r²SCAN predicts that Fe3Co (P21/m) has a net magnetic moment μ of 2.5 μ_B/atom. As measured, Fe3Co (phase not stated) has a saturation moment per atom of 2.5 μB (approximate peak value of Fe-Co alloys near this composition).

r²SCAN gives RbFeUS3 (Cmcm, No. 63) a net magnetic moment μ of 0.2 μ_B/atom.

r²SCAN predicts that Sr2Rh4GeSb3 (P-4m2, No. 115) has a net magnetic moment μ of 0.0 μ_B/atom.

r²SCAN gives LaYAgZn (P4mm) a net magnetic moment μ of 0.0 μ_B/atom.

r²SCAN predicts that Fe6RhIr (P4/mmm, No. 123) has a net magnetic moment μ of 2.4 μ_B/atom.

r²SCAN predicts that CoRh2Ir (I-4m2, No. 119) has a net magnetic moment μ of 0.7 μ_B/atom.

r²SCAN predicts that TlIr(PO4)2 (C2/m, No. 12) has a net magnetic moment μ of 0.0 μ_B/atom.